DFT results

Calculations on palladium platinum silicide (PdPtSi) (P4/nmm) with N12 yield a ΔHf of -0.74 eV atom⁻¹.